Computed values

| Crystal | Symmetry | Method | Remark | Result |
|---|---|---|---|---|
| Tl2MnTcCl6 | C2/m | r2SCAN+rVV10 | - | largest site-resolved magnetic moment 4.36 Bohr magnetons; magnetic polarization J 0.00 T; energy of the lowest non-ferromagnetic order relative to the ferromagnetic state -50 meV per magnetic atom |
| Li<sub>4</sub>Sr<sub>3</sub>Ge<sub>2</sub>Sb<sub>2</sub> | No. 71 | r2SCAN+rVV10 | - | largest site-resolved magnetic moment 0.11 Bohr magnetons; magnetic polarization J 0.00 T; energy of the lowest non-ferromagnetic order relative to the ferromagnetic state -26 meV per magnetic atom |
| Gd<sub>2</sub>SbO<sub>4</sub>Br | No. 123 | r2SCAN+rVV10 | - | largest site-resolved magnetic moment 6.80 Bohr magnetons; magnetic polarization J 0.00 T; energy of the lowest non-ferromagnetic order relative to the ferromagnetic state -1 meV per magnetic atom |
| Ti2BC | C2/m | r²SCAN | the magnetic order is undecided | largest site-resolved magnetic moment 0.18 Bohr magnetons; magnetic polarization J 0.00 T; Fermi-level spin polarization magnitude 0.0 %; energy of the lowest non-ferromagnetic order relative to the ferromagnetic state -1.9 meV per magnetic atom |
| Ca2NiAs | Cmcm | r²SCAN | - | largest site-resolved magnetic moment 0.22 Bohr magnetons; magnetic polarization J 0.00 T; Fermi-level spin polarization magnitude 0.0 %; energy of the lowest non-ferromagnetic order relative to the ferromagnetic state -48 meV per magnetic atom |
| Fe<sub>2</sub>NiIr | No. 139 | r²SCAN | - | largest site-resolved magnetic moment 3.14 Bohr magnetons; magnetic polarization J 0.00 T; Fermi-level spin polarization magnitude 0.0 %; energy of the lowest non-ferromagnetic order relative to the ferromagnetic state -17 meV per magnetic atom |
| Ni<sub>3</sub>Si<sub>7</sub>P<sub>10</sub> | No. 5 | r²SCAN | - | largest site-resolved magnetic moment 0.43 Bohr magnetons; magnetic polarization J 0.00 T; Fermi-level spin polarization magnitude 0.0 %; energy of the lowest non-ferromagnetic order relative to the ferromagnetic state -13 meV per magnetic atom |
| LiGd<sub>2</sub>S<sub>3</sub> | No. 15 | r²SCAN | - | largest site-resolved magnetic moment 7.06 Bohr magnetons; magnetic polarization J 0.00 T; Fermi-level spin polarization magnitude 0.0 %; energy of the lowest non-ferromagnetic order relative to the ferromagnetic state -15 meV per magnetic atom |